Computed values

Task: estimate the r²SCAN result for Ba2AuIn3 in Cm (-3% biaxial strain in the (001) plane).
Answer: cell volume per atom 30 Å³ per atom

Task: estimate the rVV10 result for cubic CH4 (methane) in I-43m, cubic (pressurized to 0.5 GPa) (remark: doubtful: two programs disagree under rVV10).
Answer: cell volume per atom 8 Å³ per atom

Q: What does r²SCAN+SOC give for HfNb3Mo2N6 in P3m1?
A: The cell volume per atom is 11 Å³ per atom.

Task: estimate the r²SCAN result for trigonal SrCa2F6 in P-31m, trigonal (biaxially strained by +1.6% in the (0001) plane).
Answer: minimum optical phonon frequency ω_min at the Γ point (imaginary modes negative) 51.85 cm-1

Task: estimate the PBEsol result for rhombohedral FeRh2In in R-3m, rhombohedral (biaxially strained by +1% in the (0001) plane) (remark: not the ground state).
Answer: calculated band gap 0.0 eV

Q: What does r²SCAN give for trigonal CsGaAsH in P3m1, trigonal (remark: without LO-TO splitting)?
A: The ω_max(Γ) is 1664 cm-1.

Q: What does HISS give for orthorhombic SnGe4Pb in Imm2, orthorhombic (pressurized to 3 GPa)?
A: The average DOS within approximately ±0.2 eV of the Fermi level is 0.024 states/eV per atom.

Q: What does BLYP give for rhombohedral CaYB2O6 in R-3, rhombohedral (fixed BaYB2O6 cell)?
A: The calculated band gap is 0.0 eV.

Task: estimate the OFR2 result for CaAlNi4 in F-43m.
Answer: cell volume per atom 13 Å³ per atom

Q: What does HSE06 give for tetragonal Sr4SSe3 in P4/mmm, tetragonal?
A: The calculated minimum direct band gap is 3.127 eV.

Task: estimate the r²SCAN result for rhombohedral CdGa4P4Se in R3m, rhombohedral (remark: without LO-TO splitting).
Answer: ω_max(Γ) 375 cm-1

Task: estimate the r²SCAN+D3(BJ)-ATM result for rhombohedral NaScAg2Cl6 in R3, rhombohedral (remark: doubtful).
Answer: orientationally averaged effective hole mass (harmonic average) 2.977 m0

Q: What does PBEsol give for La5Al in Cmmm?
A: The formation energy per atom is -0.1 eV/atom.

Q: What does r²SCAN give for HfTi2SiC4 in P3m1?
A: The orientationally averaged effective hole mass (harmonic average) is 1.177 m0.

Task: estimate the r²SCAN result for Ga3Al2Bi5 in C2.
Answer: average DOS within approximately ±0.4 eV of the Fermi level 0.051 states/eV per atom and frequency of the highest optical mode at Γ in the computed cell 276.9 cm-1

Task: estimate the r²SCAN+rVV10 result for orthorhombic germanium monosulfide.
Answer: frequency of the highest optical mode at Γ in the computed cell 337.9 cm-1